Computed values

According to HSE06+D3(BJ), W2Mo2S7Se [P3m1, no. 156] (under biaxial strain of -0.75% in the (0001) plane) has a volume per atom of 16.7 Å3/atom.
At the SevenNet-l3i5 (machine-learned potential) level, Na3Ta2NbO9 [Cmmm, no. 65] shows a volume per atom of 12.7 Å3/atom.